Simulation summary

wurtzite Al0.67Sc0.33N(0001) film sandwiched between two Ir(110) electrodes under short-circuit boundary conditions, single-domain ordered-alloy slab with 8 cation planes, minority cations forming zigzag chains, fcc iridium strained to fit the slab, atomically abrupt interfaces by r²SCAN+rVV10 (remark: not checked against measurements) → Pz(film center)/Pz(bulk) 96 %
a shorted capacitor of wurtzite Al0.67Sc0.33N (0001) between Pt(111) electrodes, 8 cation planes thick, ordered alloy with zigzag chains of the rarer cation, fcc Pt strained to fit the film, abrupt single-domain model, with 1/3 N removed and 1/3 O added for each outermost cation at its top interface, polarized toward the top interface by r²SCAN+rVV10 (remark: not checked against measurements) → Pz(film center)/Pz(bulk) 98 %
tetragonal-phase (P4mm) BaTiO3(001) with LaO-terminated LaNiO3(001) top and bottom contacts shorted together, 17 cation layers, TiO2-terminated, cubic perovskite LaNiO3 strained to match the film, abrupt interfaces, single domain by r²SCAN+rVV10 (remark: not checked against measurements; carriers spilled into the film in r2SCAN+rVV10, so barriers and fields reflect a pinned band edge, not the interface) → Pz(film center)/Pz(bulk) 56 %
metal–ferroelectric–metal stack (P4mm BaTiO3 (001) film, RuAl (001) electrodes with Ru termination, short-circuited), 17 cation layers, BaO-terminated, CsCl-type RuAl strained to match the film, abrupt interfaces, single domain by r²SCAN+rVV10 (remark: not checked against measurements; the electrode is strained by up to 5.9%; carriers spilled into the film in r2SCAN+rVV10, so barriers and fields reflect a pinned band edge, not the interface) → Pz(film center)/Pz(bulk) 91 %
shorted parallel-plate capacitor made of (0001)-oriented WZ GaN and (111)-oriented, carbon-terminated TiC electrodes, slab spanning 8 cation planes, NaCl-structure TiC constrained to the film's in-plane lattice, one domain by r²SCAN+rVV10 (remark: not checked against measurements; an interface reacted; a band edge is near the Fermi level in r2SCAN+rVV10, so carriers may spill into the film) → Pz(film center)/Pz(bulk) 103 %
short-circuited capacitor of tetragonal P4mm PbTiO3(001) with TiN(001) electrodes, 17 cation planes thick, ending in PbO, rock-salt TiN strained to fit the film, abrupt single-domain model by r²SCAN+rVV10 (remark: not checked against measurements; the electrode is strained by up to 8.1%; carriers spilled into the film in r2SCAN+rVV10, so barriers and fields reflect a pinned band edge, not the interface) → Pz(film center)/Pz(bulk) 100 %
wurtzite Al0.86Sc0.14N(0001) film sandwiched between two Pt(111) electrodes under short-circuit boundary conditions, single-domain ordered-alloy slab with 8 cation planes, minority cations forming zigzag chains, fcc platinum strained to fit the slab, atomically abrupt interfaces by r²SCAN+rVV10 (remark: not checked against measurements) → Pz(film center)/Pz(bulk) 101 %
metal–ferroelectric–metal stack (P4mm KNbO3 (001) film, NiAl (001) electrodes with Ni termination, short-circuited), 17 cation layers, NbO2-terminated, CsCl-type NiAl strained to match the film, abrupt interfaces, single domain by r²SCAN+rVV10 (remark: not checked against measurements; carriers spilled into the film in r2SCAN+rVV10, so barriers and fields reflect a pinned band edge, not the interface) → Pz(film center)/Pz(bulk) 81 %
tetragonal-phase (P4mm) KNbO3(001) with RuO2-terminated SrRuO3(001) top and bottom contacts shorted together, 17 cation layers, KO-terminated, cubic perovskite SrRuO3 strained to match the film, abrupt interfaces, single domain by r²SCAN+rVV10 (remark: not checked against measurements) → Pz(film center)/Pz(bulk) 70 %
MFM capacitor at V = 0 (film: Pca21 Hf0.5Zr0.5O2 (001), both electrodes: Mo (110)), single-domain ordered alloy film of 8 cation planes, atomically sharp contacts to bcc molybdenum strained to match it, P with respect to cubic fluorite, 1/6 additional oxygen per outermost cation at the upper contact, polarized toward the lower contact by r²SCAN+rVV10 (remark: not checked against measurements) → Pz(film center)/Pz(bulk) 102 %
a shorted capacitor of wurtzite Al0.67Sc0.33N (0001) between RuO2-ended SrRuO3(001) electrodes, 8 cation planes thick, ordered alloy with zigzag chains of the rarer cation, cubic perovskite SrRuO3 strained to fit the film, single domain by r²SCAN+rVV10 (remark: not checked against measurements; the electrode is strained by up to 6.2%; an electrode reconstructed; an interface reacted; a band edge is near the Fermi level in r2SCAN+rVV10, so carriers may spill into the film) → Pz(film center)/Pz(bulk) 89 %
shorted parallel-plate capacitor made of (0001)-oriented WZ Al0.67Sc0.33N and (111)-oriented, vanadium-terminated VN electrodes, 8 cation planes in the film, cation-ordered with zigzag chains of the minority species, lattice mismatch taken up by straining the rock-salt VN, sharp-interface monodomain model by r²SCAN+rVV10 (remark: not checked against measurements; an electrode reconstructed) → Pz(film center)/Pz(bulk) 104 %
shorted parallel-plate capacitor made of (0001)-oriented WZ AlN and (001)-oriented, nickel-terminated NiAl electrodes, film thickness 8 cation planes, CsCl-structured NiAl strained in-plane to match the film, atomically sharp interfaces, single-domain state by r²SCAN+rVV10 (remark: not checked against measurements; the electrode is strained by up to 6.0%) → Pz(film center)/Pz(bulk) 99 %
a shorted capacitor of tetragonal (P4mm) PbTiO3 (001) between SrO-ended SrVO3(001) electrodes, 17 cation planes thick, ending in TiO2, cubic perovskite SrVO3 strained to fit the film, abrupt single-domain model by r²SCAN+rVV10 (remark: not checked against measurements; carriers spilled into the film in r2SCAN+rVV10, so barriers and fields reflect a pinned band edge, not the interface) → Pz(film center)/Pz(bulk) 72 %
ferroelectric orthorhombic (Pca2_1) ZrO2(001) sandwiched between short-circuited Co-terminated CoSi2(001) electrodes, film thickness 8 cation planes, fluorite-structured CoSi2 strained in-plane to match the film, atomically sharp interfaces, single-domain state, P measured from cubic fluorite by r²SCAN+rVV10 (remark: not checked against measurements) → Pz(film center)/Pz(bulk) 129 %
MFM capacitor at V = 0 (film: Pca21 HfO2 (001), both electrodes: Ru (0001)), monodomain layer 8 cation planes thick, abrupt junctions, hcp Ru strained to be commensurate with it, P taken as the difference from cubic fluorite by r²SCAN+rVV10 (remark: not checked against measurements; the electrode is strained by up to 6.4%) → Pz(film center)/Pz(bulk) 107 %